Calculated properties

With SCAN, we obtain for alpha-boron trioxide (space group P3_121, No. 152) (started as P3121) an enthalpy of formation of -2.62 eV/atom. In the lab, B2O3 (P3121) shows a formation enthalpy of -1273.5 kJ/mol (hexagonal, 298 K).
With r2SCAN, we obtain for Pb3WO6 (space group Fm-3m) an enthalpy of formation of -1.52 eV/atom.